Computed values

Q: What does DFT-HSE06 give for a calcium substitutional on gallium in 3C-gallium(III) phosphide?
A: The nearest-neighbour Ca–P distance, charge state +1 is 2.70 Å, the displacement of Ca from the lattice site in charge state +1 is 0.95 Å, the nearest-neighbour Ca–P distance, charge state 0 is 2.61 Å, the displacement of Ca from the lattice site in charge state 0 is 0.67 Å, the nearest-neighbour Ca–P distance, charge state -1 is 2.59 Å and the displacement of Ca from the lattice site in charge state -1 is 0.20 Å.